Calculated properties

1. clean W(110), surface W atom (bonded to 10 W, and to O and C of the adsorbate; level with the adsorbate-free surface's top heavy atom; one of 3 alike) beside intact adsorbed tricarbonyl(2,3-dimethylbutadiene)ruthenium, at a coverage of 0.88/nm²: PBEsol ΔSCF on r²SCAN+rVV10 geometries (remark: its lab check passed, but had no case like this; at best metastable, as a reacted form is lower) core-level W 4f7/2 binding energy (from the Fermi level, calibrated to one measured line) 31.38 eV, core-level W 4f7/2 binding-energy shift (relative to the substrate's own line) -0.01 eV